Compound & System & Theory & Remark & Result \\
\hline
aqueous-phase Si–F scission of Si(OH)$_{3}$-F by NH$_{3}$ & extra explicit waters: 3, etchant: 1 M, mechanism: associative & ωB97M-V/C-PCM//B3LYP-D4 & this method missed its lab check & overall free-energy barrier ΔG‡ (25 °C, largest climb from the reactants or any earlier minimum) 74.6 kJ/mol; log10 of the per-bond transition state theory rate in s⁻¹ at 25 °C in 1 M etchant -0.3 \\
breaking of the germanium-germanium bond in GeH$_{2}$(OH)-GeH$_{3}$ (a molecular model of germanium) by the HF$_{2}$⁻ ion in water & 3 added explicit waters, c(etchant) = 1 mol/L, associative path instead of the lowest path located & ωB97M-V/SMD//B3LYP-D4 & this method missed its lab check; ωB97M-V's barriers for Ge and SiGe are far above those from measured etch rates & overall free-energy barrier ΔG‡ (25 °C, largest climb from the reactants or any earlier minimum) 123.8 kJ/mol \\
the aqueous cleavage of the Si-O bond of Si(OH)2(O⁻)-OSiH3 (a cluster model of SiO2 in an alkali) by water (helped by H3PO4) & 3 further explicit waters, etchant at 1 mol/L, an alternative to the lowest path found, associative path & LC-ωPBE-D3(BJ)/SMD//B3LYP-D4 & this method missed its lab check & overall free-energy barrier ΔG‡ (25 °C, largest climb from the reactants or any earlier minimum) 58.8 kJ/mol \\
aqueous-phase scission of the silicon–tin bond in Si(OH)$_{3}$-SnH$_{3}$ (a molecular model for SiGeSn) by the F⁻ ion & extra explicit waters: 3, etchant: 1 M, mechanism: associative & ωB97M-V/C-PCM//B3LYP-D4 & this method missed its lab check & overall free-energy barrier ΔG‡ (25 °C, largest climb from the reactants or any earlier minimum) 42.1 kJ/mol; log10 of the per-bond transition state theory rate in s⁻¹ at 25 °C in 1 M etchant 5.4 \\
aqueous cleavage of the Si-O bond of Si-OH at a corner of the cube Si8O12, whose other corners bear H (a cluster model of SiO2) by HF with H3O⁺ & associative route in 1 M pre-associated etchant with 3 extra explicit solvent waters, an alternative to the lowest-lying route located & ωB97M-V/SMD//B3LYP-D4 & this method missed its lab check & overall free-energy barrier ΔG‡ (25 °C, largest climb from the reactants or any earlier minimum) 83.1 kJ/mol \\
aqueous cleavage of the Si-F bond of Si(SiH3)3-F (a cluster model of silicon after a halogen's etch) by water (helped by NH4⁺) & direct mechanism with no adduct intermediate, 3 additional explicit waters, etchant concentration 1 mol/L & r2SCAN-D4/SMD//B3LYP-D4 & this method missed its lab check & overall free-energy barrier ΔG‡ (25 °C, largest climb from the reactants or any earlier minimum) 73.7 kJ/mol; log10 of the per-bond transition state theory rate in s⁻¹ at 25 °C in 1 M etchant -0.1 \\
the aqueous cleavage of the Ta-N bond of TaO(OH)2-NHTaO(OH)2 (a cluster model of the oxidised surface of a nitride of Ta) by HO2⁻ (keeping its O-O bond) & 3 further explicit waters, etchant at 1 mol/L, a path on which the metal first binds the new group & ωB97M-V/SMD//B3LYP-D4 & this method missed its lab check; a lower path may exist; the metal has fewer neighbors than in many solids, so may react far more easily than its film; the metal may hold too few waters; ωB97M-V's barriers on metals are below measured ones; forms with a further bridge, which can be much lower, were left out & activation free energy at 25 °C (largest rise from the reactants or any earlier minimum, on or off the pathway) 54.7 kJ/mol; log10 of the per-bond transition state theory rate in s⁻¹ at 25 °C in 1 M etchant 3.2 \\
the aqueous cleavage of the Si-Si bond of SiH(OSiH3)2-SiH3 (a cluster model of silicon's native oxide) by water & 3 further explicit waters, in pure water, associative path & ωB97M-V/C-PCM//B3LYP-D4 & this method missed its lab check & overall free-energy barrier ΔG‡ (25 °C, largest climb from the reactants or any earlier minimum) 111.2 kJ/mol; log10 of the pseudo-first-order Eyring rate constant per bond in s⁻¹ at 25 °C in pure water -6.7 \\
the aqueous cleavage of the Ge-Si bond of GeH2(OH)-SiH3 (a cluster model of SiGe) by water & 3 further explicit waters, in pure water, an alternative to the lowest path found, direct path with no adduct & LC-ωPBE-D3(BJ)/SMD//B3LYP-D4 & this method missed its lab check; ωB97M-V's barriers for Ge and SiGe are far above those from measured etch rates & overall free-energy barrier ΔG‡ (25 °C, largest climb from the reactants or any earlier minimum) 182.5 kJ/mol \\
Ge–Si bond cleavage in GeH$_{2}$(SiH$_{3}$)-SiH$_{3}$ (SiGe cluster model) by HF with HCl in aqueous solution & 3 further explicit waters, etchant at 1 mol/L, its parts already together, an alternative to the lowest path found, dissociative path & LC-ωPBE-D3(BJ)/SMD//B3LYP-D4 & this method missed its lab check; rough, as a constrained structure stands in for a saddle; ωB97M-V's barriers for Ge and SiGe are far above those from measured etch rates & overall free-energy barrier ΔG‡ (25 °C, largest climb from the reactants or any earlier minimum) 178.7 kJ/mol \\
F⁻-mediated aqueous Si–N bond hydrolysis in the Si(NH$_{2}$)$_{3}$-NH$_{2}$ cluster model of SiN_x & 3 added explicit waters, c(etchant) = 1 mol/L, associative path instead of the lowest path located & PBE0-D3(BJ)/SMD//B3LYP-D4 & this method missed its lab check; ωB97M-V's Si-N barriers are far below those from measured etch rates & overall free-energy barrier ΔG‡ (25 °C, largest climb from the reactants or any earlier minimum) 95.3 kJ/mol \\
Ga-O hydrolysis step in acidic wet etching of Ga$_{2}$O$_{3}$ (modeled by the Ga(OH)F(H$_{2}$O)-OGa(OH)$_{2}$(H$_{2}$O) cluster) with aqueous H$_{3}$O⁺ & 3 extra explicit H2O, [etchant] = 1 M, hydrolysis pathway & r2SCAN-D4/SMD//B3LYP-D4 & this method missed its lab check; the metal has fewer neighbors than in many solids, so may react far more easily than its film; the metal may hold too few waters; ωB97M-V's barriers on metals are below measured ones; forms with a further bridge, which can be much lower, were left out & overall free-energy barrier ΔG‡ (25 °C, largest climb from the reactants or any earlier minimum) 39.0 kJ/mol; log10 of the per-bond transition state theory rate in s⁻¹ at 25 °C in 1 M etchant 6.0 \\
aqueous cleavage of the Ge-Ge bond of Ge(GeH3)(OH)2-GeH3 (a cluster model of germanium) by acid hydrolysis with H3O⁺ & direct mechanism with no adduct intermediate, 3 additional explicit waters, etchant concentration 1 mol/L & ωB97M-V/SMD//B3LYP-D4 & this method missed its lab check; probably too high, as the hydronium must stay beside the bond; ωB97M-V's barriers for Ge and SiGe are far above those from measured etch rates & overall free-energy barrier ΔG‡ (25 °C, largest climb from the reactants or any earlier minimum) 174.8 kJ/mol; log10 of the per-bond transition state theory rate in s⁻¹ at 25 °C in 1 M etchant -17.8; log10 of the bimolecular Eyring rate constant per bond (L mol⁻¹ s⁻¹, 25 °C, dilute limit) -17.8 \\
oxidative attack of HO$_{2}$⁻ on the Si–Si bond of the SiH$_{2}$(OH)–SiF$_{3}$ cluster model of Si in water & microsolvated by 3 additional H2O, c(etchant) = 1 mol/L, oxidation in multiple steps & PBE0-D3(BJ)/SMD//B3LYP-D4 & this method missed its lab check & overall free-energy barrier ΔG‡ (25 °C, largest climb from the reactants or any earlier minimum) 23.2 kJ/mol; log10 of the per-bond transition state theory rate in s⁻¹ at 25 °C in 1 M etchant 8.7 \\
the aqueous cleavage of the Ga-Sb bond of GaCl2(H2O)-SbH2 (a cluster model of GaSb) by OH⁻ & 3 further explicit waters, etchant at 1 mol/L, hydrolysis & PBE0-D3(BJ)/SMD//B3LYP-D4 & this method missed its lab check; the metal has fewer neighbors than in many solids, so may react far more easily than its film; the metal may hold too few waters; ωB97M-V's barriers on metals are below measured ones & overall free-energy barrier ΔG‡ (25 °C, largest climb from the reactants or any earlier minimum) 169.6 kJ/mol; log10 of the per-bond transition state theory rate in s⁻¹ at 25 °C in 1 M etchant -16.9 \\
reaction of Si(OH)$_{3}$-OH with the H$_{2}$PO$_{4}$⁻ ion in water that breaks the Si-O bond & 3 added explicit waters, c(etchant) = 1 mol/L, associative path instead of the lowest path located & ωB97M-V/SMD//B3LYP-D4 & this method missed its lab check & overall free-energy barrier ΔG‡ (25 °C, largest climb from the reactants or any earlier minimum) 59.4 kJ/mol \\
H$_{3}$O⁺-promoted hydrolysis of the Si–Cl bond of SiH$_{3}$-Cl in aqueous acid & extra explicit waters: 3, etchant: 1 M, mechanism: associative & r2SCAN-D4/SMD//B3LYP-D4 & this method missed its lab check; probably too high, as the hydronium must stay beside the bond & overall free-energy barrier ΔG‡ (25 °C, largest climb from the reactants or any earlier minimum) 55.3 kJ/mol; log10 of the per-bond transition state theory rate in s⁻¹ at 25 °C in 1 M etchant 3.1 \\
rupture of the Ta–O bond of TaO(OH)$_{2}$-OTaO(OH)$_{2}$ (a molecular model of Ta$_{2}$O$_{5}$) on attack by acetic acid in water & microsolvated by 3 extra waters, 1 mol/L etchant, metal binds the entering ligand first & ωB97M-V/C-PCM//B3LYP-D4 & this method missed its lab check; the metal has fewer neighbors than in many solids, so may react far more easily than its film; the metal may hold too few waters; ωB97M-V's barriers on metals are below measured ones; forms with a further bridge, which can be much lower, were left out & overall free-energy barrier ΔG‡ (25 °C, largest climb from the reactants or any earlier minimum) 90.0 kJ/mol; log10 of the per-bond transition state theory rate in s⁻¹ at 25 °C in 1 M etchant -3.0 \\
the aqueous cleavage of the Si-N bond of Si(CH3)(NH2)2-NHSiH3 (a cluster model of SiCN) by HF2⁻ & 3 further explicit waters, etchant at 1 mol/L, an alternative to the lowest path found, associative path & LC-ωPBE-D3(BJ)/SMD//B3LYP-D4 & this method missed its lab check; ωB97M-V's Si-N barriers are far below those from measured etch rates & overall free-energy barrier ΔG‡ (25 °C, largest climb from the reactants or any earlier minimum) 74.1 kJ/mol \\
Ge-Si bond breaking by HF$_{2}$⁻(aq) in SiGe modeled as a GeH(SiH$_{3}$)F-SiH$_{3}$ cluster & 3 added explicit waters, c(etchant) = 1 mol/L, associative path instead of the lowest path located & ωB97M-V/SMD//B3LYP-D4 & this method missed its lab check; ωB97M-V's barriers for Ge and SiGe are far above those from measured etch rates & overall free-energy barrier ΔG‡ (25 °C, largest climb from the reactants or any earlier minimum) 144.3 kJ/mol \\
the aqueous cleavage of the Si-O bond of Si(OH)2-O in the ring Si(OH)2O(SiH2O) (a cluster model of strained SiO2) by HF & 3 further explicit waters, etchant at 1 mol/L, associative path & r2SCAN-D4/SMD//B3LYP-D4 & this method missed its lab check & overall free-energy barrier ΔG‡ (25 °C, largest climb from the reactants or any earlier minimum) 23.8 kJ/mol; log10 of the per-bond transition state theory rate in s⁻¹ at 25 °C in 1 M etchant 8.6 \\
the aqueous cleavage of the Si-O bond of Si(OSiH3)(OH)2-OSiH3 (a cluster model of SiO2) by acetic acid & 3 further explicit waters, etchant at 1 mol/L, associative path & ωB97M-V/SMD//B3LYP-D4 & this method missed its lab check & overall free-energy barrier ΔG‡ (25 °C, largest climb from the reactants or any earlier minimum) 77.6 kJ/mol; log10 of the per-bond transition state theory rate in s⁻¹ at 25 °C in 1 M etchant -0.8; log10 of the bimolecular Eyring rate constant per bond (L mol⁻¹ s⁻¹, 25 °C, dilute limit) -0.8 \\
aqueous Si-N acid hydrolysis of Si(NH$_{2}$)F$_{2}$-NH$_{2}$ (SiN cluster model) with H$_{3}$O⁺ & associative pathway, second alternative to the lowest one located, 3 additional explicit waters, etchant concentration 1 mol/L & LC-ωPBE-D3(BJ)/SMD//B3LYP-D4 & this method missed its lab check; ωB97M-V's Si-N barriers are far below those from measured etch rates & overall free-energy barrier ΔG‡ (25 °C, largest climb from the reactants or any earlier minimum) 78.1 kJ/mol \\
Ge–O scission in GeO$_{2}$ by NH$_{2}$OH(aq) (attacking atom: O, cluster model: Ge(OH)$_{3}$-OGe(OH)$_{3}$) & 3 added explicit waters, c(etchant) = 1 mol/L, associative path instead of the lowest path located & ωB97M-V/C-PCM//B3LYP-D4 & this method missed its lab check & overall free-energy barrier ΔG‡ (25 °C, largest climb from the reactants or any earlier minimum) 58.4 kJ/mol \\